Simulation summary

MgAu2ZnGa (P3m1); r²SCAN; absorption cross section per unit volume of a small sphere in water from 400 to 700 nm: 11 μm²/μm³; absorption cross section per unit volume of a small sphere in water from 700 to 1350 nm: 6.8 μm²/μm³
Nb7Zn6 (R-3m); r²SCAN; average interband dielectric loss factor ε″ over the 800–2500 nm band: 57